1. InGaAl3Sb5 (R3m): LDA volume per atom 29.3 Å³/atom
2. Ga4PAs2Sb (P-42m): GFN1-xTB (tight binding) volume per atom 24.8 Å³/atom
3. ZnAsSe2S (P-1): MACE-MPA-0+D3(BJ) (machine-learned potential) volume per atom 22.3 Å³/atom
4. Ga3Al2P5 (I-4m2): r2SCAN volume per atom 20.4 Å³/atom